Co2MnTi8W in C2/m, under +4.5% shear between [100] and [010] by DFT-r2SCAN => density of electronic states g(E) within roughly 0.4 eV on either side of the Fermi level 1.204 states/eV per atom, E_strained − E_unstrained 8.196 meV/atom, shear stress σs 3.983 GPa
CrF6Pt in P-1, in the CuPtF6 lattice by DFT-PBEsol (remark: doubtful: the gap is so narrow that the bands may be inverted) => directional harmonic mean hole mass ⟨1/mh*⟩⁻¹ 1.677 mₑ
Pd5Ti3 in P4/mmm by r2SCAN+SOC => average volume per atom 15.3 Å3/atom
FeCoPtAu5 in Pmm2 by DFT-r2SCAN => longitudinal wave velocity of the polycrystalline aggregate 3.469 km s⁻¹, polycrystalline transverse sound velocity 1.306 km s⁻¹, θD from the mean sound velocity 175.1 K
C2N4O4Te3 in C2/c by HSE06+D3 => unit-cell parameter a 14.36 Å, b-axis lattice constant 9.144 Å, length of lattice vector c 9.192 Å, crystallographic density Dx 3.564 g/cc, mean distance to the closest neighbouring atom 1.506 Å, lattice parameter β (conventional cell) 125.5 deg
YRu in P63/mmc by r2SCAN+D3(BJ)-ATM => calculated E_gap 0.00 eV
Pd5SeY in P4/mmm, +3% strain applied along the [001] axis by AM05 => optical reflectivity at a wavelength of 589 nm 54.54 %, refractive index at a wavelength of 589 nm 3.328, k (589 nm) 3.249, refractive index at a wavelength of 193 nm 1.444, k (193 nm) 1.726
ordered GaSe0.5S0.5 in Cm by r2SCAN+D3(BJ) => formation enthalpy -0.67 eV per atom
C10Mn2O10 in C2/c by vdW-DF2 (remark: doubtful) => effective mass of electrons 3.85 mₑ
B6Sr in Pm-3m, -1.5% strain applied along the [110] axis by DFT-PBEsol (remark: without LO-TO splitting) => highest optical phonon frequency at Γ 1237 1/cm
CCrN4Zr4 in Imm2 by DFT-HSE06 => net magnetization 0.25 μ_B/atom
GdSn3 in P4/mmm, -1.5% [110] uniaxial strain, lateral dimensions fixed by PBEsol+U+SOC => net magnetization 0.00 μ_B/atom
IrNi6Pd5 in Pmm2 by DFT-PBEsol => crystallographic density Dx 11.80 g/cc, mean distance to the closest neighbouring atom 2.543 Å, unit-cell parameter a 2.642 Å, b-axis lattice constant 4.264 Å, length of lattice vector c 13.44 Å, mean distance d_avg of the 12 nearest atoms from the Ir site 2.571 Å
CaLiSeF in P4/nmm by DFT-r2SCAN => calculated E_gap 3.61 eV
IrMnPt6 in I4/mmm, biaxially strained by +2.4% in the (001) plane, cell otherwise fixed by DFT-HSE06 => net magnetization 0.26 μ_B/atom
C3H3N7S3 in P-1, under 1.5 GPa by PET-OMat-S+D3(BJ) (machine-learned potential) => average volume per atom 12.2 Å3/atom
Ni2P2Ta in P-3m1 by SevenNet-l3i5 (machine-learned potential) => average volume per atom 13.7 Å3/atom
AlCuHg2Se4 in Cm by PET-MAD-S 1.6 (machine-learned potential) => formation enthalpy -0.45 eV per atom
SbSe2 in P63/mmc by PET-MAD-S 1.6 (machine-learned potential) (remark: doubtful: it includes the strain energy of another functional's geometry) => formation enthalpy 0.04 eV per atom
Cd3S3SnTe in Amm2, in the Pb3SnS3Te lattice by DFT-HSE06 => calculated E_gap 0.50 eV
CoF4Rb2 in I4/mmm, +2% strain applied along the [110] axis by DFT-r2SCAN (remark: doubtful) => E_strained − E_unstrained 1.352 meV/atom
Al4In2PSb5 in P3m1 by DFT-HSE06 => energy at which optical absorption first reaches 10 per micrometre 2.526 eV, optical reflectivity at a wavelength of 589 nm 33.78 %, refractive index at a wavelength of 589 nm 3.764, k (589 nm) 0.205, refractive index at a wavelength of 193 nm 1.009, k (193 nm) 2.474
CrTe4V4 in I4/m by PET-OMat-S (machine-learned potential) => average volume per atom 20.3 Å3/atom
Ag2Nb in P6/mmm, in the NbCu2 lattice by DFT-r2SCAN => mean distance to the closest neighbouring atom 2.501 Å, mean distance d_avg of the 11 nearest atoms from the Ag site 2.656 Å